Task: estimate the rev-vdW-DF2 result for BH2OC(CH3)(CHC(CH3)(O))(ads) → BHOC(CH3)(CHC(CH3)(O))(ads) + H(ads) on Cu(111) (remark: not checked against measurements).
Answer: reaction energy for separately adsorbed reactants and products 0.29 eV

Q: What does r2SCAN+rVV10//rev-vdW-DF2 give for the elementary step Al(CH3)Br* + * → AlBr* + CH3* on Mo(321) (remark: this method puts whole depositions too far uphill)?
A: The reaction energy for separately adsorbed reactants and products is -0.94 eV.

Q: What does r2SCAN+rVV10//rev-vdW-DF2 give for the reaction Si2H6* + I* → SiH3SiH2* + HI* on Si-terminated TaSi2(10-12) precovered with 6.5 I per nm² (1.53 nm² cell) (remark: not checked against measurements; the surface itself rearranges; an adsorbed state may be short-lived; the search may have missed a lower arrangement of the layer)?
A: The reaction energy for separately adsorbed reactants and products is 0.76 eV.

Q: What does r2SCAN+rVV10 give for the reaction H* + H* → H2(g) (recombinative desorption) at facing atoms of two dimer rows (Si-H and Si-H) on otherwise adsorbate-free Si(001)-(2×1) (2.36 nm² cell) (remark: not checked against measurements; a bare dimer is flat rather than buckled in some state; a state with two lone dangling bonds may have a lower, spin-polarized form; its electronic state is in doubt)?
A: The reaction energy ΔE before by-product desorption, products adsorbed is 2.10 eV.

Q: What does rev-vdW-DF2 give for N(CH3)2(a) → CH3NCH2(a) + H(a) on the Si-terminated (10-12) face of NbSi2 (remark: not checked against measurements)?
A: The reaction energy for separately adsorbed reactants and products is 0.27 eV.

Task: estimate the optB88-vdW//r2SCAN+rVV10 result for the reaction MoOF4 → MoOF3* + F* on clean cobalt (0001) surface (0.84 nm² cell) (remark: not checked against measurements).
Answer: reaction energy from the separated reactants to the adsorbed products, with the surface annealed -1.62 eV

Q: What does rev-vdW-DF2 give for the Ti(NH2)Cl* fragmentation step giving TiCl* + NH2* on a TiN(100) slab with an N/Ti mixed termination (remark: this method puts whole depositions too far uphill)?
A: The reaction energy for separately adsorbed reactants and products is 1.97 eV.

Q: What does HSE06-D3(BJ)//r2SCAN+rVV10 give for the reaction WF6 → WF5* + F* at a full inhibitor layer of (dimethylamino)trimethylsilane (bound by SiMe3(NMe2) + H* → SiC3H9* + C2H7N; 2.8 per nm²), less one molecule per cell, on amorphous SiO2 with 4.1×10¹⁴ OH/cm² (1.45 nm² cell) (remark: not checked against measurements; one patch of a glass that a learned potential made; the slab has a lower form)?
A: The energy change of reaction from isolated reactants to adsorbed products is -0.61 eV.

Task: estimate the rev-vdW-DF2 result for SiH2I2(a) → SiH2I(a) + I(a) on the Si-terminated (110) face of Mo3Si (remark: not checked against measurements).
Answer: reaction energy for separately adsorbed reactants and products -0.24 eV

Q: What does rev-vdW-DF2 give for the reaction Co(CH2CHCH2)(CO)* → Co(CO)* + CH2CHCH2* on Si-terminated CoSi2(111) (remark: this method puts whole depositions too far uphill)?
A: The reaction energy for separately adsorbed reactants and products is -0.29 eV.

Task: estimate the r2SCAN+rVV10 result for the reaction Ru(dmbd)(CO)3 → Ru(dmbd)(CO)2* + CO (Ru(dmbd)(CO)3 = tricarbonyl(2,3-dimethylbutadiene)ruthenium) on m-ZrO2(-111) hydroxylated with 4.5 bridging OH nm⁻² (1.33 nm² cell) (remark: not checked against measurements).
Answer: energy change of reaction from isolated reactants to adsorbed products 0.23 eV, reaction energy to the fully separated products, referenced to the separated reactants 0.39 eV and desorption energy of the gaseous by-product 0.16 eV

Task: estimate the ωB97M-V//r2SCAN+rVV10 result for the reaction O-H* + MoO2(acac)2 → O-MoO(OH)(acac)2* (MoO2(acac)2 = bis(acetylacetonato)dioxomolybdenum) on amorphous TiO2 with 4.1×10¹⁴ OH/cm² (1.46 nm² cell) (remark: not checked against measurements; one patch of a glass that a learned potential made).
Answer: energy change of reaction from isolated reactants to adsorbed products -1.03 eV

Task: estimate the rev-vdW-DF2//r2SCAN+rVV10 result for the reaction F* + MoCl5 → Cl* + MoFCl4 on F/NH-terminated amorphous Si3N4 (4.3 F nm⁻², 4.3 NH nm⁻²) (1.16 nm² cell) (remark: not checked against measurements; its edge-sharing tetrahedra may be unusually reactive; one patch of a glass that a learned potential made; the slab has a lower form).
Answer: energy change of reaction from isolated reactants to adsorbed products 0.02 eV, reaction energy to the fully separated products, referenced to the separated reactants 0.45 eV and desorption energy of the gaseous by-product 0.43 eV

Q: What does r2SCAN+rVV10 give for the reaction [S]* + AlMe2(OiPr) → Me* + [S]AlMe(OiPr)* (AlMe2(OiPr) = isopropoxodimethylaluminium) at a full inhibitor layer of butanethiol (bound by BuSH → C4H9* + S* + ½ H2; 2.7 per nm²) on bare W(110) (1.48 nm² cell) (remark: not checked against measurements; the separated products may be too high)?
A: The reaction energy to the fully separated products, referenced to the separated reactants is 4.19 eV.

Task: estimate the r2SCAN on r2SCAN+rVV10 geometries result for the reaction Si-O + HF → Si-F + H-O of one molecule with one Si-O bond in amorphous Zn2SiO4 (mean over 3 typical bonds) (remark: the same calculation in r2SCAN+rVV10 missed its lab check on reaction energies; a learned potential made the glass; the search is unsure in glasses with a metal; many such bonds gave no path; at some sites the attacked bond doesn't fully break).
Answer: ΔrE relative to the infinitely separated molecule and glass, negative if exoergic -0.13 eV

Q: What does rev-vdW-DF2//r2SCAN+rVV10 give for the reaction AlMe2(OiPr) → AlMe(OiPr)* + Me* (AlMe2(OiPr) = isopropoxodimethylaluminium) at a full inhibitor layer of aniline (bound by aniline → C6H6N* + ½ H2; 1.9 per nm²), less one molecule per cell, on clean ruthenium (0001) surface (1.57 nm² cell) (remark: not checked against measurements)?
A: The energy change of reaction from isolated reactants to adsorbed products is -2.22 eV.